Calculated properties

Si(110) with a monolayer of F (one on each outermost Si atom), etch step (*Si)SiF3 → *SiF + SiF2(g) (SiF2 leaving; once the site has reacted with 2 F2), 1.25 nm² cell | transition-state theory on r2SCAN+rVV10 (remark: this method missed its lab check on barriers) | log10 of the rate constant of crossing the barrier in s⁻¹ (25 °C) -13.2 | log10 of the rate constant of crossing the barrier in s⁻¹ (250 °C) -1.9 | log10 of the rate constant of crossing the barrier in s⁻¹ (600 °C) 4.1
IrAl (Pm-3m, No. 221), F(i) center, most stable site, F next to 2 Al and 2 Ir | r2SCAN (remark: the real crystal is probably full of vacancies, unlike this ideal one; rough, from a coarse k-mesh) | relaxation volume 14.4 Å³
2-atom Pt cluster on hydroxylated α-Al2O3(0001), with 15.3 bridging OH per nm², unreacted with the surface | HSE06+D3(BJ)//r2SCAN+rVV10 (remark: the same calculation in r2SCAN+rVV10 missed its lab check) | energy of the heaped or upright form less the flat-lying form -0.55 eV
low-density amorphous structure of InGaZnO4 at 5.53 grams per cubic centimetre, Ga atom (neighbours O at 1.80, 1.83, 1.86 and 1.87 Å; nearest metal Zn at 2.92 Å; 2.41 Å from the defect) at interstitial H (charge +1; as a hydroxyl; nearest metals Ga at 2.4 Å, In at 2.7 Å, Ga at 2.8 Å, Zn at 2.9 Å and Ga at 2.9 Å) | HSE06 ΔSCF on r2SCAN geometries (remark: not checked against measurements; a learned potential made the glass; without the cell's charged background, about 0.2 eV higher per unit of positive charge) | core-level Ga 2p binding-energy shift (relative to its element's mean in the defect-free film) 0.32 eV
anatase TiO2 (I4_1/amd, No. 141), Cu(Ti) center, charge +1, spin 2, about Cs symmetry, nucleus: Cu with 6 O at 1.94 to 2.04 Å, part of the defect and with the most spin | r2SCAN on HSE06 geometries (remark: a lower, rearranged state exists) | net spin on the atom (in its Voronoi cell) 1.024 electrons
a-SiO2 (4.1 OH/nm²), reaction Mo(cht)(CO)3 → Mo(cht)(CO)2* + CO (Mo(cht)(CO)3 = tricarbonyl(cycloheptatriene)molybdenum) at a full inhibitor layer of (dimethylamino)trimethylsilane (bound by SiMe3(NMe2) + H* → SiC3H9* + C2H7N; 2.8 per nm²), 1.45 nm² cell | optB88-vdW//r2SCAN+rVV10 (remark: not checked against measurements; a spectator ligand has slipped on or left its metal; one patch of a glass that a learned potential made; the slab has a lower form) | reaction energy (from the separated reactants to the adsorbed products) 1.94 eV
Si2N2O (Cmc21), Al on Si's site next to a vacancy of O, charge 0, spin 1/2, about C1 symmetry, nucleus: N with 3 Si at 1.71 to 1.74 Å, 1.71 Å from the atom with the most spin, the 2nd highest in isotropic coupling's size of 3 such | HSE06 (remark: this charge is never the stable one) | principal ¹⁴N hyperfine value (smallest in size) 14.4 MHz | principal ¹⁴N hyperfine value (middle in size) 14.7 MHz | principal ¹⁴N hyperfine value (largest in size) 26.2 MHz | core-polarization part of the isotropic ¹⁴N hyperfine coupling -3.55 MHz
a-InGaO (In:Ga = 1:2), O atom (bonded to 2 In and 2 Ga; 3.30 Å from the defect) at an O vacancy holding one H (charge +1; as H on metal; the missing O was bonded to 2 In and 1 Ga; nearest metals Ga at 1.9 Å, In at 2.2 Å, In at 2.4 Å, Ga at 3.0 Å and Ga at 3.4 Å) | r2SCAN (remark: such values missed their lab check; a learned potential made the glass) | quadrupole coupling C_Q of ¹⁷O 2.34 MHz | field-gradient asymmetry η 0.76
all-amorphous HfO2-on-SiO2 stack, O atom (bonded to 3 Hf at 1.92 to 2.13 Å; 3.9 Å from the defect's centre; 3.2 Å into the amorphous HfO2 from the interface) at an O vacancy (charge +2; 5.5 Å into the amorphous HfO2 from the interface) in a stack | PBEsol ΔSCF on HSE06 geometries (remark: atoms' shifts narrowly missed their lab check; one small model of the interface) | core-level O 1s binding-energy shift (relative to the same atom without the defect) 0.63 eV | initial-state part of the O 1s shift (relative to the same atom without the defect) 0.66 eV | final-state (screening) part of the O 1s shift (relative to the same atom without the defect) -0.03 eV
amorphous In-Ga-Zn oxide (In:Ga:Zn = 1:3:2), O atom (bonded to 1 In, 1 Ga and 1 Zn at 1.86 to 2.03 Å), defect-free, quenched sample 1 | r2SCAN with semicore states (remark: such values missed their lab check; a learned potential made the glass) | quadrupole coupling C_Q of ¹⁷O 5.90 MHz
loss of Br⁻ from InOBr on gas-phase electron attachment to leave neutral InO | r2SCAN-D4//ωB97X-D3(BJ) (remark: not checked against measurements) | thermochemical threshold energy at 0 K -0.44 eV
4H-SiC, Ir(Si) center, 4H polytype, hexagonal (h) Si site, charge +1 | r2SCAN + T-matrix (remark: not checked against measurements; the defect's scattering is probably a little low; a weak resonance can come from the cell's size) | resonant phonon-scattering frequency 3.5 THz
the gas-phase dissociative electron attachment e⁻ + Si(vinyl)F2 → Si(vinyl)F⁻ + F | B2GP-PLYP-D3(BJ)//ωB97X-D3(BJ) (remark: not checked against measurements) | thermochemical threshold energy at 0 K 4.37 eV
alpha-WB (I4_1/amd, No. 141), r2SCAN structure | PBEsol | product ρλ of resistivity and mean free path (constant mean free path, along a) 9.26 ×10⁻¹⁶ Ω m² | product ρλ of resistivity and mean free path (constant mean free path, along c) 14.0 ×10⁻¹⁶ Ω m² | product ρλ of resistivity and mean free path (constant mean free path, from the conductivity's mean over directions) 10.4 ×10⁻¹⁶ Ω m²
gaseous CuCp(SMe2), name: (cyclopentadienyl)(dimethyl sulfide)copper | ωB97M-V without VV10//ωB97X-D3(BJ) | dipole moment 4.94 D
surface-bound MoO2 on (10-11)-oriented hexagonal MoSi2 with silicon termination | detailed balance with unit sticking on RPBE//rev-vdW-DF2 (remark: the same calculation in rev-vdW-DF2 missed its lab check on binding energies) | log10 of the desorption rate constant in s⁻¹ (200 °C) -28.6 | log10 of the desorption rate constant in s⁻¹ (300 °C) -20.4 | log10 of the desorption rate constant in s⁻¹ (400 °C) -14.6